an unsupported 8-cation-layer HfO2 (210) slab cleaved from the antipolar Pbca phase (reference cell for hkl: 10.0 × 5.2 × 5.0 Å, adsorbate loading per face: 6 H2O per 73 Å²) was studied in r²SCAN+rVV10 (remark: not checked against measurements), where its spacing between cation layers 1 and 2 (counted from the surface, mean of both faces) equals 1.587 Å, its spacing between cation layers 2 and 3 (counted from the surface, mean of both faces) equals 2.027 Å, its spacing between cation layers 3 and 4 (counted from the surface, mean of both faces) equals 1.571 Å and its spacing between cation layers 4 and 5 (counted from the surface, mean of both faces) equals 2.044 Å.
Within r²SCAN+rVV10, a slab model of the monoclinic Hf0.5Zr0.5O2 (011) surface (P21/c, free-standing, 8 cation layers) (alternately stacked Hf and Zr planes, 2 F replacing one O at a coverage of 3 substitution(s) per 38 Å² cell on each face) (remark: not checked against measurements) is found to have a spacing between cation layers 1 and 2 (counted from the surface, mean of both faces) of 1.606 Å, a spacing between cation layers 2 and 3 (counted from the surface, mean of both faces) of 2.083 Å, a spacing between cation layers 3 and 4 (counted from the surface, mean of both faces) of 1.625 Å and a spacing between cation layers 4 and 5 (counted from the surface, mean of both faces) of 2.075 Å.